DFT (r2SCAN) predicts that Ni diffusion along the Σ5 (310)[001] symmetric tilt grain boundary in fcc Rh (remark: this method missed its lab check; may depend on the cell's width) has a migration barrier of the Ni interstitial or interstitialcy (along [1-30]) of 1.16 eV.